DFT results

| crystal | symmetry | case | functional | remark | result |
|---|---|---|---|---|---|
| η-Hf3N2 | R-3m | ε_biax = +2% in the (0001) plane | r2SCAN+rVV10 | - | density of states within about 0.2 eV of the Fermi level 0.247 states/eV per atom |
| ReO3 (rhenium(VI) oxide) | P6322 | ε_biax = +3% in the (0001) plane | MACE-MPA-0 (machine-learned potential) | without LO-TO splitting | top optical phonon 801 cm-1 |
| ErYZnCd | F-43m | - | PBEsol | - | density of states within about 0.2 eV of the Fermi level 1.807 states/eV per atom; mean Fermi velocity 1.594 10⁵ m/s; spin polarisation near the Fermi level -57.58 %; largest spin moment on one atom 2.443 μB |
| Ti3SrBa2O9 | P4mm | - | revPBE | - | mean electron mass 0.65 m_e |